Q: What does PET-OMat-S (machine-learned potential) give for hexagonal CuInTb [P-62m] (biaxial ε_∥ = -1.5%, (0001) plane)?
A: The energy relative to the unstrained cell is 3.185 meV/atom and the mean in-plane stress, positive in tension is -1.533 GPa.

Task: estimate the PBE+rVV10L result for a two-dimensional crystal of Te2Ti.
Answer: electron affinity 5.2 eV

Task: estimate the DFT-PBEsol result for orthorhombic Al4BiP2Sb [Pmm2] (+2.4% uniaxial deformation along [010]).
Answer: volume 25 Å³ per atom

Q: What does PET-MAD-S 1.6 (machine-learned potential) give for rhombohedral Ge2Sb4Se3Te5 [R3m] (remark: doubtful: it includes the strain energy of another functional's geometry)?
A: The formation energy is -0.1 eV per atom.